HgMgP₄PbSi (I-4) by r2SCAN → mass per unit volume 5.112 g/cc, average nearest-neighbor distance 2.376 Å, cell parameter a 5.789 Å, c 11.32 Å, mean interatomic distance between silicon and its 4 nearest neighbouring atoms 2.255 Å, mean interatomic distance between lead and its 4 nearest neighbouring atoms 2.616 Å
CoO₄Sb (C2/c) by r2SCAN → mass per unit volume 5.552 g/cc, average nearest-neighbor distance 1.863 Å, cell parameter a 10.31 Å, b-axis length 5.239 Å, c 5.420 Å, angle between the a and c axes of the conventional cell 91.01 degrees
AlGaS₃ (R3c) by r2SCAN → mass per unit volume 3.628 g/cc, average nearest-neighbor distance 2.376 Å, cell parameter a 6.087 Å, c 16.51 Å, mean interatomic distance between gallium and its 6 nearest neighbouring atoms 2.466 Å
RuCo2Ni2RhAl6 (Pmm2) by r2SCAN → mass per unit volume 6.820 g/cc, average nearest-neighbor distance 2.482 Å, cell parameter a 2.940 Å, b-axis length 5.779 Å, c 8.614 Å, mean interatomic distance between nickel and its 14 nearest neighbouring atoms 2.680 Å
Cu₃Nb₃NiTi (Pmm2) by r2SCAN → mass per unit volume 8.144 g/cc, average nearest-neighbor distance 2.591 Å, cell parameter a 3.021 Å, b-axis length 6.703 Å, c 5.799 Å, mean interatomic distance between titanium and its 14 nearest neighbouring atoms 2.893 Å
Nb2O5 (C2/m) by HSE06 → mass per unit volume 3.573 g/cc, average nearest-neighbor distance 1.843 Å, cell parameter a 8.447 Å, b-axis length 6.668 Å, c 5.717 Å, angle between the a and c axes of the conventional cell 129.9 degrees; vs observed: Nb2O5 (phase not stated): density 4.47 g/cm³ (theoretical (fully dense))
ordered Mg₀.₅Cd₀.₅TaCu₄ (P-4m2) by r2SCAN → mass per unit volume 10.22 g/cc, average nearest-neighbor distance 2.555 Å, mean interatomic distance between magnesium and its 16 nearest neighbouring atoms 2.877 Å, mean interatomic distance between cadmium and its 16 nearest neighbouring atoms 2.901 Å
AlIn₅Mn₆Zr (P-6m2) by r2SCAN → mass per unit volume 6.991 g/cc, average nearest-neighbor distance 2.781 Å, cell parameter a 5.505 Å, c 9.250 Å, mean interatomic distance between indium and its 6 nearest neighbouring atoms 2.869 Å
BiS₂Sb₃Se₄ (Pm) by r2SCAN+D3(BJ) → mass per unit volume 5.879 g/cc, average nearest-neighbor distance 2.703 Å, cell parameter a 7.052 Å, b-axis length 3.999 Å, c 9.841 Å, angle between the a and c axes of the conventional cell 103.8 degrees
CsSe₂Tl (I4/mcm) by HSE06 → mass per unit volume 5.826 g/cc, average nearest-neighbor distance 2.934 Å, cell parameter a 8.766 Å, c 7.348 Å, mean interatomic distance between cesium and its 10 nearest neighbouring atoms 3.757 Å
ordered PuAs₀.₂₅P₀.₇₅ (Pm-3m) by PBEsol → mass per unit volume 10.68 g/cc, average nearest-neighbor distance 2.812 Å, cell parameter a 5.625 Å, mean interatomic distance between arsenic and its 6 nearest neighbouring atoms 2.812 Å, mean interatomic distance between phosphorus and its 6 nearest neighbouring atoms 2.812 Å
CuIr₂Ni (Pmm2) by r2SCAN → mass per unit volume 16.33 g/cc, average nearest-neighbor distance 2.585 Å, mean interatomic distance between nickel and its 12 nearest neighbouring atoms 2.629 Å, mean interatomic distance between copper and its 12 nearest neighbouring atoms 2.631 Å
Fe₃MnNi₅Pd (Pmm2) by PBEsol → mass per unit volume 9.181 g/cc, average nearest-neighbor distance 2.467 Å, cell parameter a 2.529 Å, b-axis length 3.493 Å, c 12.74 Å, mean interatomic distance between iron and its 12 nearest neighbouring atoms 2.498 Å
Co2Pd3Si10 (Immm) by r2SCAN → mass per unit volume 5.524 g/cc, average nearest-neighbor distance 2.346 Å, cell parameter a 3.885 Å, b-axis length 5.613 Å, c 19.79 Å, mean interatomic distance between palladium and its 8 nearest neighbouring atoms 2.476 Å
Na2SnI3Cl (Amm2) by PBEsol → mass per unit volume 3.947 g/cc, average nearest-neighbor distance 2.951 Å, cell parameter a 4.435 Å, b-axis length 12.02 Å, c 9.169 Å, mean interatomic distance between iodine and its 4 nearest neighbouring atoms 3.193 Å
AuIrLa₂Rh (Pm) by r2SCAN → mass per unit volume 10.96 g/cc, average nearest-neighbor distance 2.803 Å, mean interatomic distance between rhodium and its 7 nearest neighbouring atoms 2.834 Å, mean interatomic distance between iridium and its 7 nearest neighbouring atoms 2.851 Å
AgHf₂Ta (Ama2) by r2SCAN → mass per unit volume 13.83 g/cc, average nearest-neighbor distance 2.750 Å, cell parameter a 5.386 Å, b-axis length 7.611 Å, c 7.569 Å, mean interatomic distance between tantalum and its 14 nearest neighbouring atoms 3.116 Å
CoFe₃In₄Ti₈ (P1) by r2SCAN → mass per unit volume 6.693 g/cc, average nearest-neighbor distance 2.463 Å, cell parameter a 6.171 Å, b-axis length 6.371 Å, c 7.626 Å, mean interatomic distance between cobalt and its 9 nearest neighbouring atoms 2.547 Å
HfKLaO₆Zr (Cm) by r2SCAN → mass per unit volume 4.790 g/cc, average nearest-neighbor distance 2.095 Å, cell parameter a 11.84 Å, b-axis length 5.721 Å, c 6.040 Å, angle between the a and c axes of the conventional cell 112.9 degrees
CoCu₃Pt₂Ti₂ (Pm) by r2SCAN → mass per unit volume 11.51 g/cc, average nearest-neighbor distance 2.506 Å, cell parameter a 4.717 Å, b-axis length 4.357 Å, c 5.162 Å, angle between the a and c axes of the conventional cell 90.61 degrees
O₁₀SeSn₂Te (C2) by HSE06 → mass per unit volume 4.691 g/cc, average nearest-neighbor distance 1.780 Å, cell parameter a 7.041 Å, b-axis length 9.132 Å, c 7.258 Å, angle between the a and c axes of the conventional cell 113.6 degrees
Pb₃Sn (I-42d) by r2SCAN → mass per unit volume 9.839 g/cc, average nearest-neighbor distance 3.137 Å, cell parameter a 8.747 Å, c 6.532 Å, mean interatomic distance between tin and its 6 nearest neighbouring atoms 3.152 Å, mean interatomic distance between lead and its 6 nearest neighbouring atoms 3.249 Å
Al₂GaIn₃Sb₆ (P31m) by r2SCAN → mass per unit volume 5.155 g/cc, average nearest-neighbor distance 2.713 Å, cell parameter a 7.759 Å, c 7.405 Å, mean interatomic distance between gallium and its 4 nearest neighbouring atoms 2.699 Å, mean interatomic distance between aluminum and its 4 nearest neighbouring atoms 2.713 Å
TaRuPt4 (F-43m) by PBEsol → mass per unit volume 18.59 g/cc, average nearest-neighbor distance 2.702 Å, cell parameter a 7.240 Å, mean interatomic distance between platinum and its 6 nearest neighbouring atoms 2.560 Å
BaCaAsP (P3m1) by HSE06 → mass per unit volume 3.893 g/cc, average nearest-neighbor distance 2.776 Å, mean nearest-neighbor distance dNN(As) 2.414 Å, mean nearest-neighbor distance dNN(P) 2.414 Å
Se₃SnTeZr (Cc) by rev-vdW-DF2 → mass per unit volume 5.610 g/cc, average nearest-neighbor distance 2.701 Å, cell parameter a 13.39 Å, b-axis length 7.905 Å, c 6.714 Å, angle between the a and c axes of the conventional cell 106.8 degrees
CLu₂S₃Sc₂ (Cmmm) by r2SCAN → mass per unit volume 6.441 g/cc, average nearest-neighbor distance 2.501 Å, cell parameter a 7.491 Å, b-axis length 10.37 Å, c 3.639 Å, mean interatomic distance between scandium and its 6 nearest neighbouring atoms 2.616 Å
Ag₂Au₄Cd₂Sn (C2/m) by r2SCAN → mass per unit volume 12.90 g/cc, average nearest-neighbor distance 2.827 Å, cell parameter a 9.401 Å, b-axis length 3.173 Å, c 11.86 Å, angle between the a and c axes of the conventional cell 101.5 degrees
Cu₃NiRhTa (R3m) by r2SCAN → mass per unit volume 11.90 g/cc, average nearest-neighbor distance 2.486 Å, cell parameter a 4.720 Å, c 11.56 Å, mean interatomic distance between nickel and its 6 nearest neighbouring atoms 2.361 Å, mean interatomic distance between copper and its 6 nearest neighbouring atoms 2.360 Å
Ni4SnSiO8 (F-43m) by r2SCAN → mass per unit volume 5.913 g/cc, average nearest-neighbor distance 1.866 Å, cell parameter a 8.303 Å, mean interatomic distance between silicon and its 4 nearest neighbouring atoms 1.673 Å, mean interatomic distance between tin and its 4 nearest neighbouring atoms 1.950 Å
ordered Hf₃.₅Zr₀.₅FeNiAs₂ (Cm) by r2SCAN → mass per unit volume 11.27 g/cc, average nearest-neighbor distance 2.518 Å, cell parameter a 10.57 Å, b-axis length 7.337 Å, c 7.665 Å, angle between the a and c axes of the conventional cell 112.0 degrees
Ta2Sn3S7Se3 (Cm) by r2SCAN+D3(BJ) → mass per unit volume 5.484 g/cc, average nearest-neighbor distance 2.516 Å, cell parameter a 13.58 Å, b-axis length 3.606 Å, c 14.60 Å, angle between the a and c axes of the conventional cell 93.20 degrees